Computed values

crystal, symmetry, case, method, remark, result
CaCu2GeSe4, "I-42m, No. 121", "(100) face, 12.2 Å film", HSE06, -, theoretical smallest valence-to-conduction band gap at the same k-point 1.920 eV
LaMnRuP2, I-4m2, "(100) surface, 4.0 Å film", r²SCAN, -, work function φ 3.7 eV
Bi2Sb2S3Te3, -, "neutral S vacancy (next to 1 Bi and 2 Sb) in a sheet, 20-atom cell", LDA, -, EA 4.7 eV
HfSnO4, "P2/c, No. 13", "(001) face, 10.5 Å film", r²SCAN, -, E_vac − E_VBM 7.0 eV
Fe3Al2Si3, "P-1, No. 2", "Co atom occupying an Al lattice site (15-fold site), 1 in 8", LDA, -, M_tot per cell 2.078 μB; maximum site-projected spin moment 1.235 μB
tetradymite (Bi2Te2S), "R-3m, No. 166", "Si atom occupying a Bi lattice site, 1 in 14", rVV10, -, M_tot per cell 0.926 μB; maximum site-projected spin moment 0.180 μB
Hf3Si2, "P4/mbm, No. 127", "Pb atom occupying a Hf lattice site (6-fold site), 1 in 18", r²SCAN, -, cell parameter a 7.003 Å; c-axis lattice parameter 3.720 Å; ⟨d⟩ from the doped site to its 6 NNs 2.954 Å; ΔV_atom/V_atom 1.688 %
KMgSbBr4Cl2, "C2, No. 5", -, GGA-PBEsol, doubtful, conduction-band effective mass 1.02 m_0
Be17Ta2, "R-3m, No. 166", "neutral Be on the Ta site, 38-atom cell, Ta-rich", SCAN, doubtful: it includes the strain energy of another functional's geometry, energy of formation 2.5 eV
HfZrTa2Ge2, I4mm, "W substituting for Ta, 1 in 10", mBEEF, -, electronic density of states near the Fermi level (within about 0.4 eV) 0.410 states/eV per atom
PbSnTeS, "Pmmm, No. 47", -, AM05, doubtful: it includes the strain energy of another functional's geometry, excess enthalpy over a mechanical mixture of P4/mmm PbSnS2 and P4/mmm PbSnTe2 82.33 meV per atom
Pt5AgZn6, Cmmm, "(010) surface, 18.0 Å film", r²SCAN, -, ⟨d_NN⟩ 2.644 Å; z_max − z_min of the slab's atomic positions 16.42 Å; shortest nearest-neighbor distance 2.581 Å
BaMgS2O8, "R-3, No. 148", -, HSE06, -, theoretical max. energy gap near E_F 8.083 eV; theoretical HOMO-LUMO gap 8.083 eV
ScInN2, "Pmc2_1, No. 26", -, r²SCAN, -, directional harmonic mean hole mass ⟨1/m_h*⟩⁻¹ 1.615 m_0
PtAl3, "Pnma, No. 62", -, MACE-MPA-0 (machine-learned potential), -, cell volume per atom 16 Å3/atom
LiCo6Ge6, P-31m, "Sb substituting for Ge (site 3 of 3), 1 in 18", r²SCAN, -, electronic density of states near the Fermi level (within about 0.4 eV) 0.616 states/eV per atom